Calculations on an In atom (neighbours O at 2.04, 2.07, 2.13 and 2.15 Å; nearest metal Zn at 3.14 Å; 2.51 Å from the defect) at an O vacancy with one H 4.2 Å away (charge 0; as H on metal; the missing O was bonded to 1 In and 2 Ga; the metals nearest to the vacant site are In at 1.9 Å, Zn at 2.0 Å, In at 2.4 Å, In at 2.5 Å and Ga at 3.4 Å) in a-In–Ga–Zn–O with cation ratio In:Ga:Zn = 4:1:1 with HSE06 on r2SCAN geometries (remark: a learned potential made the glass; the structure isn't a minimum in HSE06; this form is never the stable one in HSE06) yield a s-projected atomic spin population (PAW sphere) of -0.001 electrons, a p contribution to the atom's net spin in its projector augmented-wave (PAW) sphere of 0.000 electrons and a d-orbital spin population in the atom's PAW sphere of 0.004 electrons.
Calculations on an In atom (neighbours O at 2.10, 2.17, 2.24 and 2.35 Å; nearest metal In at 3.16 Å; 2.08 Å from the defect) with the most spin in its sphere at an O vacancy holding one H (charge 0; as H on metal; the missing O was bonded to 2 In and 1 Ga; nearest metals In at 2.1 Å, Ga at 2.2 Å, In at 2.4 Å, Zn at 3.8 Å and In at 3.9 Å) in amorphous In-Ga-Zn oxide (In:Ga:Zn = 10:1:1) with LAK on r2SCAN geometries (remark: a learned potential made the glass; it may ionize in a larger cell; this form is never the stable one in HSE06) yield a s-projected atomic spin population (PAW sphere) of 0.171 electrons, a p contribution to the atom's net spin in its projector augmented-wave (PAW) sphere of 0.084 electrons and a d-orbital spin population in the atom's PAW sphere of -0.004 electrons.
With r2SCAN, we obtain for an O atom (neighbours Ga at 1.86 Å (which has 4 O), Ga at 1.91 Å (3 O), In at 2.07 Å (5 O); 2.64 Å from the defect) at an O vacancy with one H 2.4 Å away (charge 0; as H on metal; the missing O was bonded to 3 In and 1 Ga; the metals nearest to the vacant site are Ga at 1.6 Å, In at 2.3 Å, In at 2.5 Å, In at 3.6 Å and Ga at 3.8 Å) in a-In–Ga–Zn–O with cation ratio In:Ga:Zn = 3:1:1 (remark: a learned potential made the glass; it may ionize in a larger cell; this form is never the stable one in HSE06) a s-projected atomic spin population (PAW sphere) of 0.014 electrons and a p contribution to the atom's net spin in its projector augmented-wave (PAW) sphere of 0.048 electrons.
With LAK on r2SCAN geometries, we obtain for an H atom (neighbours Ga at 1.67 Å (which has 3 O), Ga at 2.16 Å (3 O); nearest O at 2.35 and 2.43 Å) at an O vacancy with one H 2.2 Å away (charge 0; as H on metal; the missing O was bonded to 3 Ga; the metals nearest to the vacant site are Ga at 1.6 Å, Ga at 1.7 Å, Ga at 2.4 Å, Ga at 3.7 Å and Ga at 3.7 Å) in a-In–Ga–Zn–O with cation ratio In:Ga:Zn = 1:4:1 (remark: a learned potential made the glass; this form is never the stable one in HSE06) a s-projected atomic spin population (PAW sphere) of 0.152 electrons.
With r2SCAN, we obtain for an In atom (neighbours O at 2.09, 2.12, 2.12, 2.18 and 2.47 Å; nearest metal Ga at 3.00 Å; 5.31 Å from the defect) at an O vacancy holding one H (charge 0; as H on metal; the missing O was bonded to 1 In and 2 Ga; nearest metals Ga at 1.7 Å, In at 2.2 Å, Ga at 2.4 Å, Ga at 3.4 Å and Ga at 3.8 Å) in a-In–Ga–Zn–O with cation ratio In:Ga:Zn = 2:3:1 (remark: a learned potential made the glass; this form is never the stable one in HSE06) a s-projected atomic spin population (PAW sphere) of 0.027 electrons, a p contribution to the atom's net spin in its projector augmented-wave (PAW) sphere of 0.026 electrons and a d-orbital spin population in the atom's PAW sphere of 0.014 electrons.
Calculations on an In atom (neighbours O at 2.08, 2.12 and 2.14 Å; nearest metal Zn at 3.08 Å; 2.92 Å from the defect) with the most spin in its sphere at an O vacancy holding one H (charge 0; as H on metal; the missing O was bonded to 2 Ga and 1 Zn; nearest metals Ga at 1.8 Å, Ga at 1.8 Å, In at 3.0 Å, Zn at 3.1 Å and Zn at 4.0 Å) in InGaZnO4 (amorphous, low density, 5.24 g/cm³) with LAK on r2SCAN geometries (remark: a learned potential made the glass; this form is never the stable one in HSE06) yield a s-projected atomic spin population (PAW sphere) of 0.231 electrons, a p contribution to the atom's net spin in its projector augmented-wave (PAW) sphere of 0.106 electrons and a d-orbital spin population in the atom's PAW sphere of -0.011 electrons.
Calculations on an O atom (neighbours Ga at 1.89 Å (which has 3 O), Ga at 1.90 Å (4 O), Ga at 1.92 Å (4 O); 2.17 Å from the defect) at an O vacancy holding one H (charge 0; as H on metal; the missing O was bonded to 1 In and 2 Ga; nearest metals Ga at 1.7 Å, In at 1.9 Å, Ga at 2.3 Å, Ga at 3.3 Å and In at 3.4 Å) in a-In-Ga-O (cation ratio In:Ga = 1:5) with r2SCAN (remark: a learned potential made the glass; this form is never the stable one in HSE06) yield a s-projected atomic spin population (PAW sphere) of 0.009 electrons and a p contribution to the atom's net spin in its projector augmented-wave (PAW) sphere of 0.045 electrons.
Calculations on an O atom (neighbours Ga at 1.84 Å (which has 4 O), Ga at 1.85 Å (3 O), Zn at 2.04 Å (4 O); 4.84 Å from the defect) at an O vacancy holding one H (charge 0; as H on metal; the missing O was bonded to 2 Ga and 1 Zn; nearest metals Ga at 1.6 Å, Zn at 1.8 Å, Ga at 3.0 Å, Zn at 3.3 Å and Ga at 3.4 Å) in a-Ga-Zn-O (cation ratio Ga:Zn = 2:1) with LAK on r2SCAN geometries (remark: a learned potential made the glass; this form is never the stable one in HSE06) yield a s-projected atomic spin population (PAW sphere) of 0.005 electrons and a p contribution to the atom's net spin in its projector augmented-wave (PAW) sphere of 0.076 electrons.
Calculations on an H atom (neighbours Ga at 1.66 Å (which has 4 O), Ga at 2.15 Å (4 O); nearest O at 2.47 and 2.52 Å) at an O vacancy holding one H (charge 0; as H on metal; the missing O was bonded to 3 Ga; nearest metals Ga at 2.0 Å, Ga at 2.1 Å, Ga at 2.1 Å, Ga at 3.0 Å and Ga at 3.2 Å) in Ga2O3 in the amorphous phase with r2SCAN (remark: a learned potential made the glass; this form is never the stable one in HSE06) yield a s-projected atomic spin population (PAW sphere) of 0.001 electrons.
With HSE06 on r2SCAN geometries, we obtain for a Ga atom (neighbours O at 1.81, 1.88 and 1.90 Å; nearest metal Zn at 2.55 Å; 2.13 Å from the defect) with the most spin in its sphere at an O vacancy holding one H (charge 0; as H on metal; the missing O was bonded to 2 Ga and 1 Zn; nearest metals Zn at 1.6 Å, Ga at 1.9 Å, Ga at 2.1 Å, Zn at 3.1 Å and Zn at 3.5 Å) in a-Ga-Zn-O (cation ratio Ga:Zn = 1:2) (remark: a learned potential made the glass; this form is never the stable one in HSE06) a s-projected atomic spin population (PAW sphere) of 0.111 electrons, a p contribution to the atom's net spin in its projector augmented-wave (PAW) sphere of 0.127 electrons and a d-orbital spin population in the atom's PAW sphere of 0.016 electrons.
With HSE06 on r2SCAN geometries, we obtain for an O atom (neighbours Ga at 1.84 Å (which has 4 O), In at 2.13 Å (4 O), In at 2.19 Å (6 O); 3.82 Å from the defect) at an O vacancy holding one H (charge 0; as H on metal; the missing O was bonded to 2 In and 1 Zn; nearest metals Zn at 1.8 Å, In at 2.2 Å, In at 2.3 Å, Zn at 2.9 Å and Ga at 3.5 Å) in a-In–Ga–Zn–O with cation ratio In:Ga:Zn = 2:1:2 (remark: a learned potential made the glass; it may ionize in a larger cell; this form is never the stable one in HSE06) a s-projected atomic spin population (PAW sphere) of 0.011 electrons and a p contribution to the atom's net spin in its projector augmented-wave (PAW) sphere of 0.057 electrons.
Calculations on an O atom (neighbours Zn at 1.91 Å (which has 4 O), Zn at 1.92 Å (4 O), Zn at 1.94 Å (3 O); 2.69 Å from the defect) at an O vacancy with one H 3.4 Å away (charge 0; as H on metal; the missing O was bonded to 1 In, 2 Ga and 1 Zn; the metals nearest to the vacant site are In at 1.8 Å, Zn at 2.0 Å, Ga at 2.5 Å, Ga at 3.2 Å and Ga at 3.3 Å) in amorphous In-Ga-Zn oxide (In:Ga:Zn = 1:2:1) with LAK on r2SCAN geometries (remark: a learned potential made the glass; this form is never the stable one in HSE06) yield a s-projected atomic spin population (PAW sphere) of 0.006 electrons and a p contribution to the atom's net spin in its projector augmented-wave (PAW) sphere of 0.061 electrons.
With LAK on r2SCAN geometries, we obtain for a Zn atom (neighbours O at 1.93, 1.98, 1.98 and 2.11 Å; nearest metal Zn at 3.15 Å; 4.17 Å from the defect) at interstitial H (charge 0; as H on metal; nearest metals Zn at 1.8 Å, In at 2.2 Å, In at 2.8 Å, In at 3.0 Å and Zn at 3.1 Å) in a-In-Zn-O (cation ratio In:Zn = 5:1) (remark: a learned potential made the glass; the structure isn't a minimum in HSE06; this form is never the stable one in HSE06) a s-projected atomic spin population (PAW sphere) of -0.003 electrons, a p contribution to the atom's net spin in its projector augmented-wave (PAW) sphere of 0.004 electrons and a d-orbital spin population in the atom's PAW sphere of 0.024 electrons.
With r2SCAN, we obtain for a Ga atom (neighbours O at 1.82, 1.82, 1.86 and 1.91 Å; nearest metal Zn at 3.08 Å; 4.43 Å from the defect) at an O vacancy (charge +1; the missing O was bonded to 2 Ga and 1 Zn; nearest metals Ga at 1.6 Å, Ga at 2.0 Å, Zn at 2.4 Å, Zn at 3.1 Å and Zn at 3.2 Å) in a-Ga-Zn-O (cation ratio Ga:Zn = 1:1) (remark: a learned potential made the glass; this form is never the stable one in HSE06) a s-projected atomic spin population (PAW sphere) of 0.002 electrons, a p contribution to the atom's net spin in its projector augmented-wave (PAW) sphere of 0.003 electrons and a d-orbital spin population in the atom's PAW sphere of 0.001 electrons.
With r2SCAN, we obtain for an O atom (neighbours Ga at 1.88 Å (which has 4 O), In at 2.11 Å (3 O), In at 2.23 Å (6 O), In at 2.47 Å (6 O); 3.99 Å from the defect) at an O vacancy holding one H (charge 0; as H on metal; the missing O was bonded to 2 In and 2 Ga; nearest metals Ga at 1.9 Å, Ga at 2.1 Å, In at 2.2 Å, In at 2.6 Å and Ga at 3.4 Å) in a-In-Ga-O (cation ratio In:Ga = 2:1) (remark: a learned potential made the glass; the structure isn't a minimum in HSE06; it may ionize in a larger cell; this form is never the stable one in HSE06) a s-projected atomic spin population (PAW sphere) of 0.005 electrons and a p contribution to the atom's net spin in its projector augmented-wave (PAW) sphere of 0.043 electrons.
With HSE06 on r2SCAN geometries, we obtain for a Zn atom (neighbours O at 1.90 and 1.91 Å; H at 1.63 Å; nearest metal Ga at 2.69 Å; 1.55 Å from the defect) at an O vacancy holding one H (charge 0; as H on metal; the missing O was bonded to 1 Ga and 3 Zn; nearest metals Zn at 1.6 Å, Ga at 1.8 Å, Zn at 2.2 Å, Zn at 2.7 Å and Zn at 3.5 Å) in a-In–Ga–Zn–O with cation ratio In:Ga:Zn = 1:3:6 (remark: a learned potential made the glass; this form is never the stable one in HSE06) a s-projected atomic spin population (PAW sphere) of 0.025 electrons, a p contribution to the atom's net spin in its projector augmented-wave (PAW) sphere of 0.059 electrons and a d-orbital spin population in the atom's PAW sphere of 0.016 electrons.
Calculations on an O atom (neighbours In at 2.06 Å (which has 6 O), In at 2.07 Å (6 O), In at 2.14 Å (4 O); 3.14 Å from the defect) at an O vacancy with one H 3.4 Å away (charge 0; as H on metal; the missing O was bonded to 2 In and 1 Ga; the metals nearest to the vacant site are In at 2.0 Å, In at 2.1 Å, In at 3.4 Å, In at 3.5 Å and In at 3.7 Å) in a-In-Ga-O (cation ratio In:Ga = 3:1) with HSE06 on r2SCAN geometries (remark: a learned potential made the glass; this form is never the stable one in HSE06) yield a s-projected atomic spin population (PAW sphere) of 0.007 electrons and a p contribution to the atom's net spin in its projector augmented-wave (PAW) sphere of 0.078 electrons.
With LAK on r2SCAN geometries, we obtain for a Zn atom (neighbours O at 1.93, 1.94 and 2.00 Å; H at 1.61 Å; nearest metal Zn at 2.51 Å; 1.61 Å from the defect) at an O vacancy holding one H (charge 0; as H on metal; the missing O was bonded to 1 In and 3 Zn; nearest metals Zn at 1.6 Å, In at 2.1 Å, Zn at 2.1 Å, Zn at 2.1 Å and Zn at 3.1 Å) in a-In-Zn-O (cation ratio In:Zn = 1:3) (remark: a learned potential made the glass; it may ionize in a larger cell; this form is never the stable one in HSE06) a s-projected atomic spin population (PAW sphere) of 0.004 electrons, a p contribution to the atom's net spin in its projector augmented-wave (PAW) sphere of 0.007 electrons and a d-orbital spin population in the atom's PAW sphere of 0.010 electrons.
Calculations on a Ga atom (neighbours O at 1.85, 1.91 and 1.92 Å; nearest metal Zn at 2.86 Å; 1.73 Å from the defect) with the most spin in its sphere at an O vacancy with two H 2.3 and 2.4 Å away (charge +1; as H2; the missing O was bonded to 3 Ga; the metals nearest to the vacant site are Ga at 1.7 Å, Ga at 2.6 Å, Ga at 2.8 Å, Ga at 2.9 Å and Ga at 3.4 Å) in a-Ga-Zn-O (cation ratio Ga:Zn = 5:1) with r2SCAN (remark: a learned potential made the glass; this form is never the stable one in HSE06) yield a s-projected atomic spin population (PAW sphere) of 0.205 electrons, a p contribution to the atom's net spin in its projector augmented-wave (PAW) sphere of 0.139 electrons and a d-orbital spin population in the atom's PAW sphere of -0.003 electrons.